Relaxed structures from a DFT study of interstitial H in amorphous In-Ga-Sn-Zn oxide (In:Ga:Sn:Zn = 2:1:1:2)

They can include metastable forms and reference structures, such as a clean host or a free molecule. Learned potentials proposed many of the starting structures, and made any amorphous part.

A periodic cell (Ga10HIn20O85Sn10Zn20, charge +1), relaxed in r2SCAN:
146
Lattice="12.1761 0 0 0 12.1761 0 0 0 12.1761" pbc="T T T"
O 8.908 0.151 0.096
Zn 3.129 5.311 0.191
O 0.34 0.379 0.314
In 9.858 2.227 0.394
O 4.73 3.84 0.366
Ga 6.568 3.775 0.361
O 3.123 11.719 0.677
O 7.568 2.312 0.915
O 2.248 2.354 1.032
In 6.975 0.21 1.107
O 1.521 8.025 1.1
Ga 6.1 6.728 1.161
Zn 10.033 11.082 1.2
Zn 0.642 3.522 1.309
O 1.49 5.216 1.312
O 7.195 5.257 1.353
O 6.988 8.357 1.433
In 9.406 5.874 1.499
O 4.294 6.495 1.484
Zn 3.493 8.269 1.51
O 11.104 7.158 1.63
Zn 12.03 9.102 1.583
Ga 3.885 2.896 1.674
O 10.345 1.024 2.036
O 9.786 3.859 1.984
O 5.634 10.95 1.991
O 4.718 1.39 2.352
In 0.189 0.567 2.527
Sn 0.694 6.621 2.469
O 8.524 10.737 2.523
O 11.627 10.762 2.491
Sn 3.823 11.624 2.593
Zn 8.151 2.856 2.761
O 3.207 9.656 2.831
Zn 8.355 8.731 2.854
O 0.342 2.685 3.12
O 7.175 0.758 3.235
O 3.526 3.837 3.194
O 8.591 6.77 3.225
Zn 3.999 5.686 3.397
O 2.197 0.48 3.466
O 6.46 3.516 3.476
O 0.476 8.421 3.615
In 9.311 0.282 3.76
O 2.356 6.676 3.773
In 6.624 10.916 3.859
In 10.835 3.637 4.045
O 11.809 5.621 3.962
O 5.617 6.627 3.972
Sn 5.635 1.81 4.215
In 7.231 5.356 4.168
O 9.902 8.894 4.236
In 2.195 2.623 4.259
O 9.197 2.28 4.363
Sn 2.345 8.694 4.465
In 11.735 10.185 4.52
O 4.734 11.77 4.47
O 11.306 0.197 4.598
O 7.085 9.077 4.69
O 9.246 4.824 4.892
In 10.052 6.788 4.867
O 1.571 10.398 5.22
Ga 5.721 7.941 5.266
O 3.94 1.948 5.393
O 8.316 11.431 5.359
O 4.066 8.664 5.474
In 1.014 5.848 5.649
In 2.851 12.027 5.625
O 1.589 3.936 5.681
O 6.751 1.786 5.887
Sn 8.883 9.512 5.89
Ga 11.523 1.267 6.131
O 11.043 3.068 6.214
In 8.41 3.238 6.15
O 6.974 4.794 6.172
O 1.649 7.718 6.207
O 1.181 1.162 6.395
O 8.717 7.591 6.517
O 10.887 9.761 6.455
O 4.064 5.527 6.587
O 11.312 6.51 6.593
Zn 3.524 7.42 7.017
Zn 2.909 4.038 7.091
O 5.954 7.517 7.073
In 7.729 0.167 7.244
Zn 5.034 1.934 7.217
Zn 12.163 8.152 7.194
O 10.448 0.384 7.366
O 8.033 10.074 7.635
O 5.704 0.179 7.724
Sn 5.8 5.381 7.675
O 2.9 11.734 7.651
Zn 11.883 3.983 7.859
O 8.505 2.225 7.969
O 1.46 5.156 8.111
O 3.271 2.483 8.182
Zn 10.037 6.381 8.166
O 5.888 3.421 8.323
Sn 7.559 8.166 8.289
In 11.211 10.796 8.263
Sn 1.771 1.091 8.429
O 3.262 8.33 8.662
O 0.272 9.177 8.7
O 7.371 6.174 8.784
In 2.209 10.096 8.841
O 0.124 2.32 8.924
Zn 10.414 1.397 9.05
O 10.567 4.785 9.087
O 9.448 7.964 9.111
O 4.467 5.76 9.245
O 0.738 11.72 9.268
O 7.722 0.29 9.5
Ga 2.598 5.546 9.488
Sn 7.231 2.479 9.561
O 6.252 8.994 9.684
In 5.562 11.869 9.708
O 10.372 11.623 9.995
Zn 3.947 2.779 10.145
H 9.725 3.351 10.118
In 4.589 7.677 10.116
O 3.759 11.02 10.058
O 9.433 2.462 10.441
O 2.33 1.497 10.453
O 5.56 1.724 10.47
Zn 0.898 3.061 10.594
Zn 7.712 5.904 10.648
O 2.554 4.139 10.708
Ga 8.664 11.394 10.701
O 11.946 7.06 10.84
O 7.258 4.027 10.851
Zn 11.11 5.284 10.903
O 2.706 6.784 10.949
In 10.188 8.232 11.055
O 1.672 9.674 11.089
Zn 12.11 11.172 11.121
O 8.531 9.594 11.265
Ga 1.273 7.878 11.409
O 6.257 7.053 11.469
O 9.384 6.263 11.611
O 6.428 11.195 11.571
Ga 3.319 10.346 11.651
Sn 6.62 9.185 11.771
O 11.637 3.524 11.88
O 4.47 8.964 12.033
Ga 2.048 0.888 12.136
O 11.1 9.794 12.163

A periodic cell (Ga10HIn20O85Sn10Zn20, charge +1), relaxed in HSE06:
146
Lattice="12.1761 0 0 0 12.1761 0 0 0 12.1761" pbc="T T T"
O 8.933 0.136 0.088
Zn 3.115 5.322 0.19
O 0.36 0.358 0.336
Ga 6.585 3.742 0.349
In 9.848 2.229 0.399
O 4.752 3.816 0.368
O 3.141 11.718 0.682
O 7.582 2.281 0.925
O 2.251 2.361 1.028
In 7.043 0.142 1.149
Ga 6.106 6.716 1.128
O 1.51 8.02 1.094
Zn 10.045 11.083 1.212
Zn 0.639 3.523 1.32
O 1.482 5.221 1.324
O 7.199 5.247 1.314
O 6.991 8.348 1.4
In 9.397 5.87 1.507
O 4.305 6.497 1.469
Zn 3.486 8.268 1.5
O 11.099 7.135 1.64
Zn 12.018 9.094 1.592
Ga 3.888 2.895 1.669
O 10.335 1.034 2.044
O 9.781 3.864 1.99
O 5.634 10.969 2.037
O 4.686 1.397 2.392
In 0.174 0.569 2.538
Sn 0.687 6.625 2.469
O 8.5 10.779 2.52
O 11.62 10.766 2.499
Sn 3.816 11.626 2.605
Zn 8.151 2.859 2.764
O 3.196 9.661 2.824
Zn 8.302 8.743 2.87
O 0.331 2.684 3.133
O 3.531 3.844 3.181
O 8.578 6.763 3.227
O 7.154 0.77 3.261
Zn 3.994 5.702 3.381
O 2.18 0.482 3.46
O 6.475 3.53 3.496
O 0.467 8.427 3.608
O 2.352 6.702 3.739
In 9.3 0.294 3.774
In 6.591 10.956 3.913
O 11.798 5.629 3.964
O 5.62 6.627 3.987
In 10.825 3.642 4.063
Sn 5.614 1.842 4.208
In 2.2 2.637 4.237
In 7.226 5.368 4.189
O 9.877 8.901 4.237
O 9.192 2.283 4.38
Sn 2.337 8.696 4.447
In 11.724 10.184 4.513
O 4.687 11.755 4.486
O 11.29 0.196 4.604
O 7.067 9.105 4.684
O 9.236 4.822 4.904
In 10.029 6.79 4.868
O 1.557 10.389 5.205
Ga 5.715 7.952 5.265
O 3.928 1.959 5.374
O 8.31 11.442 5.378
O 4.053 8.654 5.455
O 1.619 3.965 5.646
In 0.984 5.847 5.638
In 2.817 12.028 5.617
O 6.71 1.779 5.878
Sn 8.879 9.522 5.889
Ga 11.534 1.272 6.131
In 8.351 3.223 6.134
O 11.085 3.072 6.198
O 6.967 4.799 6.18
O 1.65 7.699 6.175
O 1.186 1.156 6.409
O 10.875 9.781 6.444
O 8.709 7.609 6.501
O 4.075 5.53 6.606
O 11.304 6.534 6.581
Zn 3.519 7.426 7.007
Zn 2.903 4.042 7.082
O 5.965 7.521 7.062
Zn 5.027 1.927 7.216
Zn 0.004 8.179 7.155
In 7.712 0.152 7.264
O 10.49 0.396 7.386
O 8.019 10.061 7.622
O 2.894 11.735 7.638
Sn 5.796 5.388 7.679
O 5.715 0.191 7.766
O 8.465 2.203 7.941
Zn 11.891 3.967 7.87
O 1.469 5.147 8.116
O 3.268 2.479 8.181
Zn 10.062 6.379 8.172
In 11.255 10.812 8.245
O 5.889 3.434 8.321
Sn 7.559 8.157 8.276
Sn 1.785 1.088 8.433
O 3.276 8.347 8.653
O 0.31 9.204 8.656
O 7.353 6.177 8.779
In 2.236 10.109 8.841
O 0.152 2.313 8.933
Zn 10.473 1.363 9.09
O 10.584 4.782 9.094
O 9.432 7.944 9.114
O 4.465 5.774 9.244
O 0.761 11.727 9.273
O 7.735 0.277 9.514
Sn 7.227 2.475 9.537
Ga 2.603 5.544 9.49
O 6.261 8.974 9.676
In 5.581 11.882 9.745
O 10.398 11.59 9.986
Zn 3.946 2.774 10.14
H 9.745 3.325 10.117
In 4.586 7.683 10.103
O 3.781 11.024 10.059
O 9.457 2.44 10.434
O 2.337 1.491 10.465
O 5.576 1.732 10.453
Zn 0.911 3.052 10.61
Zn 7.709 5.887 10.643
O 2.562 4.146 10.712
Ga 8.694 11.384 10.695
O 7.294 3.993 10.845
O 11.935 7.081 10.841
Zn 11.102 5.293 10.913
O 2.695 6.793 10.934
In 10.172 8.226 11.053
O 1.685 9.68 11.089
Zn 12.129 11.15 11.133
O 8.528 9.589 11.248
O 6.254 7.053 11.45
Ga 1.268 7.887 11.405
O 9.38 6.267 11.624
Ga 3.334 10.353 11.648
O 6.427 11.176 11.6
Sn 6.624 9.171 11.746
O 11.636 3.517 11.888
O 4.474 8.963 12.019
Ga 2.057 0.884 12.151
O 11.09 9.775 12.167
